First-principles data

RPBE//rev-vdW-DF2 gives the reaction SiH3CH3* → SiH2CH3* + H* on Si-terminated NiSi2(111) a saddle-point energy with respect to the gaseous reactant of 1.02 eV. optB88-vdW//rev-vdW-DF2 gives the reaction HCl* → Cl* + H* on Si-terminated CoSi2(111) precovered with 10.8 O per nm² (1.12 nm² cell) (remark: the same calculation in rev-vdW-DF2 missed its lab check on clean surfaces' barriers; the layer has a lower arrangement that the search missed; the surface itself rearranges; the layer rearranges into a lower form than its reference; may include a further rebuilding of the surface; only an estimate, as no saddle converged; a reactant or product has no intact minimum) a saddle-point energy with respect to the gaseous reactant of -0.32 eV and a change in transition-state energy from the clean surface, with both energies relative to the gas of -0.33 eV. rev-vdW-DF2 predicts that dissociative splitting of Br2(ads) to 2 Br(ads) over Si-terminated TaSi2 (10-12) (remark: this method missed its lab check; the saddle is mainly another motion than the bond's breaking; a reactant or product has no intact minimum) has a saddle-point energy with respect to the gaseous reactant of -0.82 eV. r2SCAN+rVV10//rev-vdW-DF2 gives the loss of one I atom from adsorbed Al(CH2CHCH2)I2 to the Al/Ni-terminated NiAl(110) surface, leaving Al(CH2CHCH2)I* and I* (remark: the same calculation in rev-vdW-DF2 missed its lab check) a saddle-point energy with respect to the gaseous reactant of -2.38 eV. optB88-vdW//rev-vdW-DF2 gives the loss of one Cl atom from adsorbed SiCl2F2 to the Co/Si-terminated CoSi(100) surface, leaving SiClF2* and Cl* (remark: the same calculation in rev-vdW-DF2 missed its lab check; DFT didn't follow the whole path) a saddle-point energy with respect to the gaseous reactant of -0.23 eV. rev-vdW-DF2 gives the reaction IrCp(CO)2* → Ir(CO)2* + (Cp)* on Ir(211) (remark: this method missed its lab check; the barrier may be too low, as DFT didn't follow the whole path; it probably has a faster way to split; an earlier saddle may be higher; the top lies below the separated reactants or products) a saddle-point energy with respect to the gaseous reactant of -4.96 eV. r2SCAN+rVV10//rev-vdW-DF2 gives splitting of chemisorbed SiBr3I into adsorbed SiBr3 and an iodine adatom on Si-terminated MoSi2(112) with the tetragonal structure (remark: the same calculation in rev-vdW-DF2 missed its lab check) a saddle-point energy with respect to the gaseous reactant of -0.33 eV. optB88-vdW//rev-vdW-DF2 predicts that the reaction Mo(C6H6)2* → Mo(cyclo[CCHCHCHCHCH])(C6H6)* + H* on Mo(110) precovered with 4.6 H per nm² (1.75 nm² cell) (remark: the same calculation in rev-vdW-DF2 missed its lab check on clean surfaces' barriers; any barrier to entering the layer is left out) has a saddle-point energy with respect to the gaseous reactant of -0.98 eV. r2SCAN+rVV10//rev-vdW-DF2 predicts that the reaction CH3CH2OH* → CH2CH2OH* + H* on Ru(0001) precovered with 1.3 PhEt per nm² (1.59 nm² cell, PhEt: ethylbenzene) (remark: the same calculation in rev-vdW-DF2 missed its lab check on clean surfaces' barriers; any barrier to entering the layer is left out) has a saddle-point energy with respect to the gaseous reactant of -0.07 eV. RPBE//rev-vdW-DF2 gives NH3(ad) → NH2(ad) + H(ad) on β-Mo2N(001) (Mo/N-terminated) a saddle-point energy with respect to the gaseous reactant of 0.51 eV. RPBE//rev-vdW-DF2 predicts that the reaction Ni(iPr-amd)2* → Ni(iPr-amd)* + iPr-amd* on Ni/Si-terminated NiSi(111) precovered with 2.6 H per nm² (1.54 nm² cell, iPr-amd: N,N'-diisopropylacetamidinate) (remark: the layer rearranges into a higher form than its reference, and a lower one may exist) has a saddle-point energy with respect to the gaseous reactant of -0.01 eV and a change in transition-state energy from the clean surface, with both energies relative to the gas of -0.87 eV. RPBE//rev-vdW-DF2 gives the reaction AlH(CH3)2* → Al(CH3)2* + H* on Al-terminated θ-CuAl2(001) precovered with 2.2 acac per nm² (1.83 nm² cell, acac: acetylacetonate) (remark: the layer has a lower arrangement that the search missed; the surface itself rearranges; counts from the reactant's rearranged layer) a saddle-point energy with respect to the gaseous reactant of 0.10 eV. optB88-vdW//rev-vdW-DF2 gives the surface reaction SiH2I2_ads → SiHI2_ads + H_ads on single-crystal Cu(111) (remark: the same calculation in rev-vdW-DF2 missed its lab check; the barrier may be far too high, as the path may not begin at the reactant's lowest pose; it probably has a faster way to split; only an estimate, as no saddle converged; a reactant or product has no intact minimum) a saddle-point energy with respect to the gaseous reactant of -1.38 eV. RPBE//rev-vdW-DF2 predicts that the loss of one H atom from adsorbed HCN to the Si/Ti-terminated Ti5Si3(0001) surface, leaving CN* and H* (remark: the program warned about an electronic state) has a saddle-point energy with respect to the gaseous reactant of -1.43 eV. r2SCAN+rVV10//rev-vdW-DF2 gives Si2H6* → 2 SiH3* on Si-terminated Mo5Si3(110) (remark: the same calculation in rev-vdW-DF2 missed its lab check; it probably has a faster way to split; a reactant or product has no intact minimum) a saddle-point energy with respect to the gaseous reactant of -1.20 eV. RPBE//rev-vdW-DF2 gives the surface reaction SiHF3_ads → SiHF2_ads + F_ads on single-crystal Rh(111) (remark: it probably has a faster way to split; DFT didn't follow the whole path) a saddle-point energy with respect to the gaseous reactant of 1.36 eV. RPBE//rev-vdW-DF2 predicts that the surface reaction Si2Cl6(ads) → 2 SiCl3(ads) on the Si-terminated (210) face of TiSi (lattice parameters b < c < a) (remark: DFT didn't follow the whole path) has a saddle-point energy with respect to the gaseous reactant of 1.26 eV. r2SCAN+rVV10//rev-vdW-DF2 predicts that SiH3Br* → SiH2Br* + H* on the Si-terminated C54-TiSi2(111) surface (remark: the same calculation in rev-vdW-DF2 missed its lab check; the saddle is mainly another motion than the bond's breaking) has a saddle-point energy with respect to the gaseous reactant of -0.27 eV. RPBE//rev-vdW-DF2 predicts that the splitting of surface-bound SiCl3N(C(CH3)(NCH3))(CH3) into surface-bound SiCl2N(C(CH3)(NCH3))(CH3) and one Cl adatom on the IrSi(011) slab terminated by silicon (bulk cell edges b < a < c) (remark: DFT didn't follow the whole path) has a saddle-point energy with respect to the gaseous reactant of 0.85 eV. optB88-vdW//rev-vdW-DF2 gives the SiI4* → SiI3* + I* step on the Si-terminated RhSi(011) slab (MnP prototype, axes b < a < c) (remark: the same calculation in rev-vdW-DF2 missed its lab check; it probably has a faster way to split; a reactant or product has no intact minimum) a saddle-point energy with respect to the gaseous reactant of -1.20 eV. RPBE//rev-vdW-DF2 gives the CH3Cl_ads → CH3_ads + Cl_ads step on the Ru/Si-terminated surface of CsCl-type RuSi(110) a saddle-point energy with respect to the gaseous reactant of 1.40 eV.